Within r2SCAN+D3, CdBiO₂Br [I4mm] is found to have a total width of the hyperbolic bands of 250 cm^-1 and a frequency of the lowest-lying optical mode of 29 cm^-1.

Tb₄N₂Se₃ [C2/m] was studied in PBEsol+D3, where its total width of the hyperbolic bands equals 310 cm^-1 and its frequency of the lowest-lying optical mode equals 74 cm^-1.